Simulation summary

tetragonal SrPdZnSn2 in P4/nmm, No. 129; OFR2; density of states N(E) averaged over approximately EF ± 0.2 eV: 0.405 states/eV per atom
rhombohedral Co2Sb3 in R-3c, No. 167; r2SCAN+rVV10; density of states N(E) averaged over approximately EF ± 0.2 eV: 0.778 states/eV per atom